Simulation summary

The reaction O-H* + MoCl5 → O-MoCl4* + HCl at a full inhibitor layer of CF3C2H4SH (bound by CF3C2H4SH + OH* → C3H4SF3* + H2O; 2.7 per nm²) on a-Al₂O₃ with an OH site density of 7.2 sites/nm² (1.11 nm² cell, gas at 10 Pa) was studied in transition-state theory on r²SCAN+rVV10 (remark: not checked against measurements; an unconfirmed saddle; one patch of a glass that a learned potential made; other bonds change too; the slab has a lower form; with estimated vibrations), where its log10 of the net turnover frequency in s⁻¹ at 250 °C, neglecting competing reactions equals -6.6, its log10 of the net turnover frequency in s⁻¹ at 400 °C, neglecting competing reactions equals -4.4 and its log10 of the net turnover frequency in s⁻¹ at 550 °C, neglecting competing reactions equals -4.0. Within transition-state theory on optB88-vdW//r²SCAN+rVV10, the reaction Mo(cht)(CO)3 → Mo(cht)(CO)3* (between the inhibitors; Mo(cht)(CO)3 = tricarbonyl(cycloheptatriene)molybdenum) at a full inhibitor layer of bis(dimethylamino)dimethylsilane (bound by SiMe2(NMe2)2 → SiC4H12N* + C2H6N*; 1.3 per nm²) on clean (110) surface of tungsten (1.48 nm² cell, gas at 10 Pa) (remark: not checked against measurements; from a constrained structure, not a true saddle; the inhibitors move aside, over an unknown barrier; the top may be a constrained point on the way into the layer; with estimated vibrations) is found to have a log10 of the net turnover frequency in s⁻¹ at 150 °C, neglecting competing reactions of -19.6, a log10 of the net turnover frequency in s⁻¹ at 250 °C, neglecting competing reactions of -16.8 and a log10 of the net turnover frequency in s⁻¹ at 350 °C, neglecting competing reactions of -14.8. The reaction Ge2H6 → GeH2(GeH3)* + H* on bare Ge(100) slab with buckled Ge–Ge dimers in p(2×2) periodicity (1.28 nm² cell, gas at 10 Pa) was studied in transition-state theory on HSE06-D3(BJ)//r²SCAN+rVV10 (remark: r2SCAN+rVV10 missed its lab check on sticking probabilities; a lower path may exist; the product can fall back, so it assumes a further step that takes 1 s; with estimated vibrations), where its log10 of the net turnover frequency in s⁻¹ at 150 °C, neglecting competing reactions equals 3.5, its log10 of the net turnover frequency in s⁻¹ at 250 °C, neglecting competing reactions equals 3.2, its log10 of the net turnover frequency in s⁻¹ at 350 °C, neglecting competing reactions equals 2.7 and its log10 of the net turnover frequency in s⁻¹ at 450 °C, neglecting competing reactions equals 1.1. Within transition-state theory on rev-vdW-DF2//r²SCAN+rVV10, the reaction GaMe3 → C3H8Ga* + H* (by C-H scission; GaMe3 = trimethylgallium) at a full inhibitor layer of butanethiol (bound by BuSH → C4H9S* + ½ H2; 5.9 per nm²), less one molecule per cell, on clean (110) surface of molybdenum (1.54 nm² cell, gas at 10 Pa) (remark: not checked against measurements; assumes that the H is carried off; from a constrained structure, not a true saddle; other bonds change too; the top may be a constrained point on the way into the layer; with estimated vibrations) is found to have a log10 of the net turnover frequency in s⁻¹ at 150 °C, neglecting competing reactions of -9.8, a log10 of the net turnover frequency in s⁻¹ at 250 °C, neglecting competing reactions of -7.9 and a log10 of the net turnover frequency in s⁻¹ at 350 °C, neglecting competing reactions of -6.6. Within transition-state theory on optB88-vdW//r²SCAN+rVV10, the reaction [C4H10O3P]H* + Hf(NMe2)4 → [C4H10O3P]Hf(NMe2)3* + HNMe2 (Hf(NMe2)4 = tetrakis(dimethylamido)hafnium) at a full inhibitor layer of butylphosphonic acid (bound by BuPO3H2 + OH* → PC4H10O3* + H2O; 3.4 per nm²), less one molecule per cell, on a-TiO₂ with an OH site density of 4.1 sites/nm² (1.46 nm² cell, gas at 10 Pa) (remark: not checked against measurements; an upper limit; one patch of a glass that a learned potential made; the reference layer relaxed to a lower form; with estimated vibrations) is found to have a log10 of the net turnover frequency in s⁻¹ at 150 °C, neglecting competing reactions of 4.1, a log10 of the net turnover frequency in s⁻¹ at 250 °C, neglecting competing reactions of 4.1 and a log10 of the net turnover frequency in s⁻¹ at 350 °C, neglecting competing reactions of 4.0. Within transition-state theory on rev-vdW-DF2//r²SCAN+rVV10, the reaction [C2F3O2]* + MoO2Cl2 → Cl* + [C2F3O2]MoO2Cl at a full inhibitor layer of CF3COOH (bound by CF3COOH + OH* → C2O2F3* + H2O; 3.4 per nm²), less one molecule per cell, on amorphous SiO2 with 4.1 OH per nm² (1.45 nm² cell, gas at 10 Pa) (remark: not checked against measurements; an unconfirmed saddle; one patch of a glass that a learned potential made; the slab has a lower form; with estimated vibrations) is found to have a log10 of the net turnover frequency in s⁻¹ at 250 °C, neglecting competing reactions of -10.2, a log10 of the net turnover frequency in s⁻¹ at 400 °C, neglecting competing reactions of -8.2 and a log10 of the net turnover frequency in s⁻¹ at 550 °C, neglecting competing reactions of -6.9. Within transition-state theory on optB88-vdW//r²SCAN+rVV10, the reaction O-H* + HfCl4 → O-HfCl3* + HCl at a full inhibitor layer of trimethoxy(propyl)silane (bound by Si(nPr)(OMe)3 + H* → SiC5H13O2* + CH4O; 2.3 per nm²) on hydroxylated m-ZrO₂(1̄11) with 4.5 bridging OH/nm² (1.33 nm² cell, gas at 10 Pa) (remark: not checked against measurements; other bonds change too; with estimated vibrations) is found to have a log10 of the net turnover frequency in s⁻¹ at 150 °C, neglecting competing reactions of -9.5, a log10 of the net turnover frequency in s⁻¹ at 250 °C, neglecting competing reactions of -7.9 and a log10 of the net turnover frequency in s⁻¹ at 350 °C, neglecting competing reactions of -6.8. The reaction MoO2Cl2 → MoO2Cl* + Cl* on clean (111) surface of platinum (1.07 nm² cell, gas at 10 Pa) was studied in transition-state theory on rev-vdW-DF2//r²SCAN+rVV10 (remark: this method missed its lab check on sticking probabilities; a higher saddle may lie on the way; a lower path may exist; its electronic state is in doubt; the adsorbed molecule has a nearly broken bond; the product can fall back, so it assumes a further step that takes 1 s), where its log10 of the net turnover frequency in s⁻¹ at 150 °C, neglecting competing reactions equals 1.6, its log10 of the net turnover frequency in s⁻¹ at 250 °C, neglecting competing reactions equals -1.1, its log10 of the net turnover frequency in s⁻¹ at 350 °C, neglecting competing reactions equals -3.0 and its log10 of the net turnover frequency in s⁻¹ at 450 °C, neglecting competing reactions equals -4.4. Within transition-state theory on optB88-vdW//r²SCAN+rVV10, the reaction N-H* + HfCp(OMe)3 → N-Hf(C5H5)(OMe)2* + MeOH (HfCp(OMe)3 = (cyclopentadienyl)trimethoxohafnium) at a full inhibitor layer of acetylacetone (enol) (bound by Hacac + NH2* → C5H7O2* + NH3; 3.4 per nm²), less one molecule per cell, on amorphous Si3N4 with 4.3 NH2 and 4.3 NH per nm² (1.16 nm² cell, gas at 10 Pa) (remark: not checked against measurements; its edge-sharing tetrahedra may be unusually reactive; one patch of a glass that a learned potential made; the slab has a lower form; with estimated vibrations) is found to have a log10 of the net turnover frequency in s⁻¹ at 150 °C, neglecting competing reactions of -15.2, a log10 of the net turnover frequency in s⁻¹ at 250 °C, neglecting competing reactions of -13.4 and a log10 of the net turnover frequency in s⁻¹ at 350 °C, neglecting competing reactions of -12.2. Within transition-state theory on optB88-vdW//r²SCAN+rVV10, the reaction Ru(tmm)(CO)3 → C7H5O3Ru* + H* (by C-H scission; Ru(tmm)(CO)3 = tricarbonyl(trimethylenemethane)ruthenium) at a full inhibitor layer of pivalic acid (bound by tBuCOOH → C5H9O2* + ½ H2; 3.8 per nm²) on clean (0001) surface of ruthenium (1.57 nm² cell, gas at 10 Pa) (remark: not checked against measurements; assumes that the H is carried off; from a constrained structure, not a true saddle; the inhibitors move aside, over an unknown barrier; the top may be a constrained point on the way into the layer; with estimated vibrations) is found to have a log10 of the net turnover frequency in s⁻¹ at 150 °C, neglecting competing reactions of -16.7, a log10 of the net turnover frequency in s⁻¹ at 250 °C, neglecting competing reactions of -13.8 and a log10 of the net turnover frequency in s⁻¹ at 350 °C, neglecting competing reactions of -11.9. Within transition-state theory on rev-vdW-DF2//r²SCAN+rVV10, the reaction Hf(NMe2)4 → C8H23HfN4* + H* (by C-H scission; Hf(NMe2)4 = tetrakis(dimethylamido)hafnium) at a full inhibitor layer of 1-octanethiol (bound by OctSH → C8H17S* + ½ H2; 6.1 per nm²) on clean (111) surface of copper (1.48 nm² cell, gas at 10 Pa) (remark: not checked against measurements; a structure isn't fully relaxed; a surface atom is drawn up, over an unknown barrier; from a constrained structure, not a true saddle; its electronic state is in doubt; the final products' energy is unknown; with estimated vibrations) is found to have a log10 of the net turnover frequency in s⁻¹ at 150 °C, neglecting competing reactions of -53.5, a log10 of the net turnover frequency in s⁻¹ at 250 °C, neglecting competing reactions of -44.3 and a log10 of the net turnover frequency in s⁻¹ at 350 °C, neglecting competing reactions of -38.1. The reaction MoCl5 → MoCl4* + Cl* at a full inhibitor layer of butanethiol (bound by BuSH + OH* → C4H9S* + H2O; 3.3 per nm²) on amorphous HfO2 with 6.7 OH per nm² (1.19 nm² cell, gas at 10 Pa) was studied in transition-state theory on rev-vdW-DF2//r²SCAN+rVV10 (remark: not checked against measurements; from a constrained structure, not a true saddle; one patch of a glass that a learned potential made; other bonds change too; the product can fall back, so it assumes a further step that takes 1 s; with estimated vibrations), where its log10 of the net turnover frequency in s⁻¹ at 250 °C, neglecting competing reactions equals -9.1, its log10 of the net turnover frequency in s⁻¹ at 400 °C, neglecting competing reactions equals -10.2 and its log10 of the net turnover frequency in s⁻¹ at 550 °C, neglecting competing reactions equals -10.8. The reaction [C4H9S]* + MoF6 → F* + [C4H9S]MoF5 at a full inhibitor layer of butanethiol (bound by BuSH → C4H9S* + ½ H2; 5.6 per nm²), less one molecule per cell, on clean (100) surface of TiN (1.78 nm² cell, gas at 10 Pa) was studied in transition-state theory on r²SCAN+rVV10 (remark: not checked against measurements; from a constrained structure, not a true saddle; the adsorbed precursor is ionized, so this holds only at about one per cell; the products lie above the transition state; the reference layer relaxed to a lower form; the top may be a constrained point on the way into the layer; with estimated vibrations), where its log10 of the net turnover frequency in s⁻¹ at 250 °C, neglecting competing reactions equals -15.0, its log10 of the net turnover frequency in s⁻¹ at 400 °C, neglecting competing reactions equals -7.0 and its log10 of the net turnover frequency in s⁻¹ at 550 °C, neglecting competing reactions equals -2.0. Within transition-state theory on r²SCAN+rVV10, the reaction Mo(MeCp)(CO)2(NO) → Mo(MeCp)(CO)(NO)* + CO (Mo(MeCp)(CO)2(NO) = dicarbonyl(methylcyclopentadienyl)(nitrosyl)molybdenum) on Cu native-oxide surrogate, Cu₂O(100) with 5.6 bridging OH per square nanometer (1.43 nm² cell, gas at 10 Pa) (remark: this method missed its lab check on sticking probabilities; with estimated vibrations) is found to have a log10 of the net turnover frequency in s⁻¹ at 150 °C, neglecting competing reactions of -8.1, a log10 of the net turnover frequency in s⁻¹ at 250 °C, neglecting competing reactions of -7.0, a log10 of the net turnover frequency in s⁻¹ at 350 °C, neglecting competing reactions of -6.1 and a log10 of the net turnover frequency in s⁻¹ at 450 °C, neglecting competing reactions of -5.5. Within transition-state theory on ωB97M-V//r²SCAN+rVV10, the reaction OH* + BuSH → SBu* + H2O (BuSH = butanethiol) on a-InGaZnO₄ with an OH site density of 6.9 sites/nm² (1.16 nm² cell, gas at 10 Pa) (remark: r2SCAN+rVV10 missed its lab check on sticking probabilities; one patch of a glass that a learned potential made; the slab has a lower form) is found to have a log10 of the net turnover frequency in s⁻¹ at 150 °C, neglecting competing reactions of 4.3, a log10 of the net turnover frequency in s⁻¹ at 250 °C, neglecting competing reactions of 3.6, a log10 of the net turnover frequency in s⁻¹ at 350 °C, neglecting competing reactions of 2.9 and a log10 of the net turnover frequency in s⁻¹ at 450 °C, neglecting competing reactions of 2.3. The reaction HfCl4 → HfCl3* + Cl* at a full inhibitor layer of acetylacetone (enol) (bound by Hacac → C5H7O2* + ½ H2; 2.7 per nm²), less one molecule per cell, on bare Co(0001) (1.47 nm² cell, gas at 10 Pa) was studied in transition-state theory on r²SCAN+rVV10 (remark: not checked against measurements; from a constrained structure, not a true saddle; the product can fall back, so it assumes a further step that takes 1 s; with estimated vibrations), where its log10 of the net turnover frequency in s⁻¹ at 150 °C, neglecting competing reactions equals -6.1, its log10 of the net turnover frequency in s⁻¹ at 250 °C, neglecting competing reactions equals -4.7 and its log10 of the net turnover frequency in s⁻¹ at 350 °C, neglecting competing reactions equals -3.8. Within transition-state theory on ωB97M-V//r²SCAN+rVV10, the reaction O-H* + HfCp(OMe)3 → O-Hf(OMe)3* + CpH (HfCp(OMe)3 = (cyclopentadienyl)trimethoxohafnium) on a-Ta₂O₅ with an OH site density of 4.7 sites/nm² (1.27 nm² cell, gas at 10 Pa) (remark: r2SCAN+rVV10 missed its lab check on sticking probabilities; includes a rearrangement of the surface; one patch of a glass that a learned potential made; the slab has a lower form; with estimated vibrations) is found to have a log10 of the net turnover frequency in s⁻¹ at 150 °C, neglecting competing reactions of -1.2, a log10 of the net turnover frequency in s⁻¹ at 250 °C, neglecting competing reactions of 1.7, a log10 of the net turnover frequency in s⁻¹ at 350 °C, neglecting competing reactions of 2.2 and a log10 of the net turnover frequency in s⁻¹ at 450 °C, neglecting competing reactions of 1.1. The reaction Mo(MeCp)(CO)2(NO) → MoC8H7NO3* (in which the surface's Si-Si bond parts; Mo(MeCp)(CO)2(NO) = dicarbonyl(methylcyclopentadienyl)(nitrosyl)molybdenum) on Si(100)-(2×1), with one H on each dimer atom (1.18 nm² cell, gas at 10 Pa) was studied in transition-state theory on optB88-vdW//r²SCAN+rVV10 (remark: r2SCAN+rVV10 missed its lab check on sticking probabilities; a higher saddle may lie on the way; other bonds change too; with estimated vibrations), where its log10 of the net turnover frequency in s⁻¹ at 150 °C, neglecting competing reactions equals -22.9, its log10 of the net turnover frequency in s⁻¹ at 250 °C, neglecting competing reactions equals -18.7, its log10 of the net turnover frequency in s⁻¹ at 350 °C, neglecting competing reactions equals -15.9 and its log10 of the net turnover frequency in s⁻¹ at 450 °C, neglecting competing reactions equals -13.8. The reaction Ru(tmm)(CO)3 → C7H5O3Ru* + H* (by C-H scission, and then H2O leaves to the gas; Ru(tmm)(CO)3 = tricarbonyl(trimethylenemethane)ruthenium) at a full inhibitor layer of acetylacetone (enol) (bound by Hacac + OH* → C5H7O2* + H2O; 2.8 per nm²) on wurtzite-structure (B4) CoO(0001) with 5.7 bridging OH per nm², standing in for the native oxide of cobalt (1.40 nm² cell, gas at 10 Pa) was studied in transition-state theory on optB88-vdW//r²SCAN+rVV10 (remark: not checked against measurements; this method nearly closes the oxide's gap; with estimated vibrations), where its log10 of the net turnover frequency in s⁻¹ at 150 °C, neglecting competing reactions equals -21.4, its log10 of the net turnover frequency in s⁻¹ at 250 °C, neglecting competing reactions equals -16.8 and its log10 of the net turnover frequency in s⁻¹ at 350 °C, neglecting competing reactions equals -13.6. Within transition-state theory on r²SCAN+rVV10, the reaction O-[C3H9Si]* + HfCl4 → O-HfCl3* + [C3H9Si]Cl at a full inhibitor layer of (dimethylamino)trimethylsilane (bound by SiMe3(NMe2) + H* → SiC3H9* + C2H7N; 2.7 per nm²), less one molecule per cell, on Mo native oxide, modeled as a-MoO₃ with 4.1 OH/nm² (1.46 nm² cell, gas at 10 Pa) (remark: not checked against measurements; one patch of a glass that a learned potential made; with estimated vibrations) is found to have a log10 of the net turnover frequency in s⁻¹ at 150 °C, neglecting competing reactions of -9.3, a log10 of the net turnover frequency in s⁻¹ at 250 °C, neglecting competing reactions of -7.0 and a log10 of the net turnover frequency in s⁻¹ at 350 °C, neglecting competing reactions of -5.9.